Within r²SCAN+rVV10, Sb1 Te2 Tl1 (P-1) is found to have an enthalpy of formation of -0.2 eV atom⁻¹.
CaAl2Si2-type BaMg2As2 was studied in DFT-r2SCAN, where its mass per unit volume equals 4.13 g/cm3, its ΔE vs. competing phases equals -123 meV/atom and its cohesive energy of the solid equals 3.39 eV atom⁻¹.
Nb1 Si1 Zr1 (Pnma) was studied in DFT-r2SCAN, where its net magnetic moment μ equals 0.0 μB/atom.
Fe3 Li2 O8 Ru1 (Cc) was studied in DFT-HSE06, where its maximum local moment m_max equals 3.98 μ_B and its μ_0M equals 0.00 T.
P1 Ru2 Si1 (Pmn2_1) was studied in DFT-r2SCAN, where its bulk modulus B equals 242 GPa.
Within r²SCAN+rVV10, Hf2SnSe5 (Pmmn) is found to have an enthalpy of formation of -1.2 eV atom⁻¹.
Within DFT-r2SCAN, super-tetragonal BiFeO3 is found to have a net magnetic moment μ of 0.0 μB/atom. When BiFeO3 (perovskite) is measured, the saturation moment per atom is 0.01 μB (in a saturating field, 5 K, weak ferromagnetism of canted antiferromagnet, epitaxial film, SQUID magnetometry).
H2 Li2 S1 Se1 (Pmc2_1) was studied in DFT-HSE06, where its computed min. direct gap equals 4.15 eV.
Within DFT-r2SCAN, LiMnF4 (P21/c) is found to have a mass per unit volume of 3.51 g/cm3, a ΔE vs. competing phases of -15 meV/atom and a cohesive energy of the solid of 4.37 eV atom⁻¹.
Mn1 O6 Sr2 Te1 (P2_1/c) was studied in r²SCAN+U, where its mass per unit volume equals 5.78 g/cm3.
Ag1 Cs1 H2 (I-42d) was studied in DFT-HSE06, where its enthalpy of formation equals -0.1 eV atom⁻¹.
Within DFT-r2SCAN, Pt1 Sc4 Si4 (C2/m) is found to have a mass per unit volume of 5.14 g/cm3, a ΔE vs. competing phases of 49 meV/atom, a cohesive energy of the solid of 5.46 eV atom⁻¹ and a DOS at the Fermi level of 0.57 per eV per atom.
I2 O2 Sr2 Zn1 (Cmce) was studied in r²SCAN+rVV10, where its bulk modulus B equals 31 GPa.
Within DFT-HSE06, As3 Os3 Si4 (Im-3m) is found to have a computed min. direct gap of 1.45 eV.
Within r²SCAN+rVV10, Ge1 Nb1 O4 (I4_1/a) is found to have an enthalpy of formation of -2.3 eV atom⁻¹.
Within DFT-r2SCAN, BaPd2As4 (I4/mmm) is found to have an average volume per atom of 24 Å³ per atom.
Na5Ru2P2 (I4/mmm) was studied in DFT-r2SCAN, where its G equals 17 GPa and its tensile modulus equals 42 GPa.
Within DFT-r2SCAN, TlNi2SbTe2 (P63/mmc) is found to have an average volume per atom of 23 Å³ per atom.
TlNiF4 (I41/a) was studied in r²SCAN+U, where its net magnetic moment μ equals 0.0 μB/atom.
Within DFT-PBE, Os2 Th1 (P6_3/mmc) (no spin) is found to have a bulk modulus B of 210 GPa.
Within DFT-r2SCAN, Cu2 F6 Li1 (P4_2/mnm) is found to have an enthalpy of formation of -2.1 eV atom⁻¹.
Within DFT-r2SCAN, Be1 Ni3 Si2 Ti3 (P-62m) is found to have a mass per unit volume of 5.69 g/cm3, a ΔE vs. competing phases of 33 meV/atom, a cohesive energy of the solid of 5.26 eV atom⁻¹ and a DOS at the Fermi level of 0.72 per eV per atom.
double perovskite Sr2AlSbO6 (ion: H, by: interstitial, directions: 3) was studied in r²SCAN (on a learned potential's structures, which DFT didn't relax again where its forces were small, with any size correction from that potential's own relaxations), where its E_m (H_i, 3D) equals 0.62 eV.
Within DFT-r2SCAN, Mn1 N2 Si1 (Pna2_1) is found to have a net magnetic moment μ of 0.0 μB/atom.